Computed values

| crystal | symmetry | system | method | γ_surf [J/m²] |
|---|---|---|---|---|
| (151) SrNiAs2 surface | Cmcm, no. 63 | NM calculation | r2SCAN+rVV10 | 0.92 |